First-principles data

Ba2Sn4Y3 in P2_1/c, No. 14 / DFT (r2SCAN) / plasma frequency 0.77 eV / rms band velocity at the Fermi level 1.97 ×10⁵ m/s / electrical resistivity times electron MFP 186 ×10⁻¹⁶ Ω m² / plasma frequency along the direction where it is lowest 0.52 eV / ωp,max 0.97 eV / product of resistivity and electron mean free path along the most favourable axis 131 ×10⁻¹⁶ Ω m²
FeIrP in F-43m, No. 216 / DFT (r2SCAN) / theoretical band gap with SOC 0.00 eV
Pt2SnSr5 in I4/mcm, No. 140 / DFT (r2SCAN) / real part of the dielectric function at 633 nm 1.3 / imaginary permittivity ε″ at 633 nm 15
CGa2Ta3 in P4_132, No. 213 / DFT (r2SCAN) / imaginary part of the interband dielectric function at 3 eV 17 / imaginary part of the interband dielectric function at 5 eV 13
AuGaSe2 in P4_2/m, No. 84 / r2SCAN+rVV10 / conduction-band density-of-states effective mass 0.72 m0 / conduction band effective density of states Nc at room temperature 1.5e+19 per cm³ / energy separation between the two lowest conduction bands 0.76 eV / hole eff. mass 0.70 m0 / hole density-of-states effective mass 1.2 m0 / effective density of states in the valence band at room temperature 3.3e+19 per cm³
HgK2O12Pu3 in P-1, No. 2 / r2SCAN+U / mean atomic volume 17.5 A^3/atom
Au2CoInO6 in C2/c, No. 15 / r2SCAN+U / average QTAIM charge of Co 1.53 e / average QTAIM charge of Au 1.22 e / average QTAIM charge of In 1.97 e / average QTAIM charge of O -0.99 e
GdN3W in P2_1/m, No. 11 / r2SCAN shifted to the HSE06 gap / real part of the refractive index at 589 nm with the electric field 48° off the a axis 2.66 / refractive index for 589 nm light polarised parallel to the b-axis 2.67 / 589 nm refractive index for polarization 28° off the c-axis 2.82
EuAl2S4 in Cccm / DFT (r2SCAN) / total magnetic moment per atom 1.00 μ_B/atom
Cu2FeAsO6 in P1 / r2SCAN+U shifted to the HSE06 gap / refractive index extrapolated to infinite wavelength 2.33 / high-frequency dielectric constant 5.44 / refractive index n (λ = 589 nm) 2.53 / long-wavelength birefringence 0.175 / 589 nm birefringence 0.299 / Abbe number Vd 5.8
Si23Zn in Pm-3n, No. 223 / r2SCAN shifted to the HSE06 gap / absorption coefficient at 589 nm from direct transitions 6.6 per μm / limiting efficiency of a 0.5-micrometre-thick solar cell based on the direct absorption spectrum 31.8 %
Bi4ClO8Ta in P4/mmm, No. 123 / DFT (r2SCAN) / ΔE_hull 68 meV per atom / atomization energy per atom 4.70 eV atom⁻¹ / ρ_calc 9.26 g/cc / energy of formation including the spin-orbit interaction -1.628 eV atom⁻¹
Mg3NbRh4 in Pmmm, No. 47 / DFT (r2SCAN) / zz component of the Nb electric-field-gradient tensor in its principal axis system 3.95 ×10²¹ V/m² / η of the EFG at Nb 0.01 / magnitude of the Nb quadrupole coupling constant 30.6 MHz / Nb NQR frequency ν_NQR (highest line) 5.10 MHz
Cr2GaKO8 in C2/m, No. 12 / DFT (r2SCAN) / ∂Eg/∂p 10.9 meV/GPa / theoretical V(dE_g/dV) -0.29 eV / theoretical rate of change of the minimum vertical gap with the natural logarithm of volume -0.17 eV / B 26.8 GPa
CsEuTe3Zn in Cmcm, No. 63 / r2SCAN+rVV10 / theoretical band gap with SOC 0.00 eV
NiTe4V in C2/m, No. 12 / r2SCAN+rVV10 / mean atoms-in-molecules (AIM) basin volume for Ni 12.4 Å^3 / mean atoms-in-molecules (AIM) basin volume for V 11.6 Å^3 / mean atoms-in-molecules (AIM) basin volume for Te 31.5 Å^3
ZnSn(BO3)2 in R-3 / DFT (r2SCAN) / Zn 3d orbital occupancy per atom 10 / normalized first moment of the occupied Zn 3d projected density of states about the VBM -3.79 eV / Sn 5s orbital occupancy per atom 0.7 / normalized first moment of the occupied Sn 5s projected density of states about the VBM -7.37 eV / Sn 5p orbital occupancy per atom 0.9 / normalized first moment of the occupied Sn 5p projected density of states about the VBM -4.92 eV
MnPdTi2 in P4/mmm, No. 123 / DFT (r2SCAN) / modulus of rigidity 59.8 GPa / Young's modulus 162 GPa / negative ratio of transverse to axial strain 0.35 / ρ_calc 7.50 g/cc / B 183 GPa / AU 0.31
Fe5O2F8 in P21/c / r2SCAN+U shifted to the HSE06 gap / theoretical onset energy in excess of the band gap Eg 1.30 eV / threshold energy for direct absorption of 10 per micrometer 3.19 eV / absorption coefficient at 589 nm from direct transitions 0.00 per μm / limiting efficiency of a 0.5-micrometre-thick solar cell based on the direct absorption spectrum 2.5 %
HfPdSi in P-62m / DFT (r2SCAN) / mean atoms-in-molecules (AIM) basin volume for Hf 13.5 Å^3 / mean atoms-in-molecules (AIM) basin volume for Pd 18.3 Å^3 / mean atoms-in-molecules (AIM) basin volume for Si 16.5 Å^3
C2H6N2O in P2_12_12_1, No. 19 / r2SCAN+rVV10 / formation energy from the elements -0.25 eV atom⁻¹
MnO6Sr2Ti in P4/mmm, No. 123 / r2SCAN+U shifted to the HSE06 gap / refractive index at 589 nm (E ⊥ c) 2.48 / real part of the refractive index for E ∥ c at 589 nm 2.57
BaGa2Pt2 in Fddd, No. 70 / DFT (r2SCAN) / Ga 4p orbital occupancy per atom 2.3 / occupied Ga 4p band centre relative to EF -3.14 eV
CoMn3O8 in P6_3mc, No. 186 / r2SCAN+U / magnitude of the Mn quadrupole coupling constant 12.6 MHz / Mn NQR frequency ν_NQR (highest line) 3.35 MHz